Calculated properties

Task: estimate the HSE06 result for a complex of a substitutional hafnium impurity at the aluminum site and a substitutional hafnium impurity at the aluminum site in alpha-Al$_{2}$O$_{3}$ (charge +1, spin 1/2, about D3 symmetry, nucleus: O with 4 Al at 1.81 to 1.98 Å, 4.49 Å from the atom with the most spin, mean of 6 alike).
Answer: ¹⁷O hyperfine coupling (A$_{xx}$ + A$_{yy}$ + A$_{zz}$)/3 -1.12 MHz, anisotropic ¹⁷O hyperfine coupling constant b (A∥ = a + 2b) -0.25 MHz, C$_{Q}$(¹⁷O) 2.56 MHz, nuclear quadrupole coupling asymmetry η 0.34, atomic spin population (Voronoi partitioning) 0.001 electrons and integrated p spin density inside the atomic PAW sphere 0.001 electrons

Q: What does HSE06 give for a complex of a substitutional magnesium impurity at the hafnium site and lithium in an interstitial position in monoclinic HfO$_{2}$ (charge 0, spin 1/2, about C1 symmetry, nucleus: O with 3 Hf at 2.03 to 2.15 Å, 2.83 Å from the atom with the most spin) (remark: this charge is never the stable one)?
A: The ¹⁷O hyperfine coupling (A$_{xx}$ + A$_{yy}$ + A$_{zz}$)/3 is -6.00 MHz, the anisotropic ¹⁷O hyperfine coupling constant b (A∥ = a + 2b) is -6.46 MHz, the C$_{Q}$(¹⁷O) is -1.02 MHz, the nuclear quadrupole coupling asymmetry η is 0.49, the atomic spin population (Voronoi partitioning) is 0.035 electrons and the s-projected spin magnetization within the atom's PAW sphere is 0.001 electrons.

Task: estimate the PBEsol on HSE06 geometries result for a complex of a substitutional aluminum impurity at the gallium site and a substitutional calcium impurity at the gallium site in β-Ga$_{2}$O$_{3}$ [C2/m] (charge 0, spin 1/2, on the Ga site with 6 O at a mean 2.00 Å and the Ga site with 6 O at a mean 2.00 Å, about C1 symmetry, nucleus: O with 2 Ga at 1.87 to 1.88 Å and 1 Al at 1.90 Å, 2.6 Å from the atom with the most spin).
Answer: ¹⁷O hyperfine coupling (A$_{xx}$ + A$_{yy}$ + A$_{zz}$)/3 -10.8 MHz, anisotropic ¹⁷O hyperfine coupling constant b (A∥ = a + 2b) -17.4 MHz, C$_{Q}$(¹⁷O) 4.80 MHz and atomic spin population (Voronoi partitioning) 0.110 electrons

Task: estimate the DD-PBE0 on HSE06 geometries result for Sr on Hf's site next to a vacancy of O in HfZrO4 [Pc] (polar orthorhombic phase, Hf and Zr in alternate (001) planes, charge -1, spin 1/2, on the O site with 2 Hf and 1 Zr at a mean 2.11 Å, about C1 symmetry, nucleus: O with 2 Hf at 2.04 to 2.26 Å and 2 Zr at 2.15 to 2.27 Å, 5.48 Å from the atom with the most spin).
Answer: ¹⁷O hyperfine coupling (A$_{xx}$ + A$_{yy}$ + A$_{zz}$)/3 -9.22 MHz, anisotropic ¹⁷O hyperfine coupling constant b (A∥ = a + 2b) -1.43 MHz, C$_{Q}$(¹⁷O) -1.00 MHz and atomic spin population (Voronoi partitioning) 0.009 electrons